Simulation summary

tetragonal Mo2Si (103) surface (space group I4/mcm, #140) | r2SCAN | surface formation energy: 2.79 J/m^2
tetragonal Cu2SrKTe4 (112) surface (space group I4mm, #107) | r2SCAN+rVV10 | surface formation energy: 0.48 J/m^2
LuAuO2 (space group P63/mmc), (10-10) surface | r2SCAN | surface formation energy: 0.87 J/m^2
aragonite-type PrBO3 (011) surface | r2SCAN | surface formation energy: 1.06 J/m^2
tetragonal Sn2CdBeAs4 (100) surface (space group I-4, #82) | r2SCAN | surface formation energy: 0.81 J/m^2
rhombohedral Ho2S3 (0001) surface (space group R-3c, #167) | r2SCAN+rVV10 | surface formation energy: 0.55 J/m^2
tetragonal In2GeTe (110) surface (space group I-42d, #122) | r2SCAN | surface formation energy: 0.45 J/m^2
Sc2SbS (space group R-3m), (10-14) surface | r2SCAN+rVV10 | surface formation energy: 0.67 J/m^2
Cr2F5 (space group C2/c), (101) surface | r2SCAN+rVV10 | surface formation energy: 0.83 J/m^2
Hf4BN3 (space group R-3m), (01-18) surface | r2SCAN | surface formation energy: 1.61 J/m^2
monoclinic Bi2Ba2O2Te3 (20-1) surface (space group C2/m, #12) | r2SCAN | surface formation energy: 0.22 J/m^2
tetragonal TlInTe2 (space group I4/mcm), (310) surface | r2SCAN+rVV10 | surface formation energy: 0.38 J/m^2
hexagonal Ho3N2Se (10-12) surface (space group P63/mmc, #194) | r2SCAN | surface formation energy: 1.29 J/m^2
monoclinic ordered ZnSiSb0.5As1.5 (001) surface (space group C2, #5) | r2SCAN+rVV10 | surface formation energy: 0.81 J/m^2
MgZr3 (space group Pm-3n), (211) surface | r2SCAN | surface formation energy: 1.52 J/m^2
K5ThF9 (space group Cmc21), (001) surface | r2SCAN+rVV10 | surface formation energy: 0.47 J/m^2
Bi4O7 (space group P-1), (110) surface | r2SCAN+rVV10 | surface formation energy: 0.64 J/m^2
orthorhombic InAu3 (011) surface (space group Pmmn, #59) | r2SCAN (remark: perhaps lowered by a distortion) | surface formation energy: 0.65 J/m^2
edgarbaileyite (Hg6Si2O7), (021) surface plane | r2SCAN | surface formation energy: 0.44 J/m^2
monoclinic ordered BeSnAs0.5P1.5 (20-1) surface (space group C2, #5) | r2SCAN+rVV10 (remark: may be polar) | surface formation energy: 1.14 J/m^2
orthorhombic GaEr3S6 (021) surface (space group Cmc21, #36) | r2SCAN+rVV10 | surface formation energy: 0.79 J/m^2
BaPd2S3 (space group P21/m), (001) surface | r2SCAN+rVV10 | surface formation energy: 0.71 J/m^2
tetragonal ordered Mg0.8Cd0.2Te (210) surface (space group I-4, #82) | r2SCAN+rVV10 | surface formation energy: 0.45 J/m^2
Ba5GeBr4 (space group I4/m), (121) surface | r2SCAN | surface formation energy: 0.38 J/m^2
tetragonal Cd4O3Se (101) surface (space group I-42m, #121) | r2SCAN (remark: perhaps lowered by a distortion) | surface formation energy: 0.72 J/m^2
tetragonal NiCoLaAs2 (001) surface (space group I-4m2, #119) | r2SCAN | surface formation energy: 0.98 J/m^2
orthorhombic SmPrS3 (100) surface (space group Pnma, #62) | r2SCAN+rVV10 | surface formation energy: 0.70 J/m^2
Ag2SiSeS2 (space group Cmc21), (010) surface | r2SCAN+rVV10 | surface formation energy: 0.40 J/m^2
monoclinic GaZnAgS3 (111) surface (space group Cm, #8) | r2SCAN+rVV10 | surface formation energy: 0.69 J/m^2
tetragonal VSnO4 (100) surface (space group I41md, #109) | r2SCAN | surface formation energy: 0.66 J/m^2
jacobsite (Fe2MnO4), (100) surface plane | r2SCAN+U (remark: may be polar) | surface formation energy: 1.49 J/m^2
CsNO3 (space group Pmmn), (102) surface | r2SCAN+rVV10 | surface formation energy: 0.29 J/m^2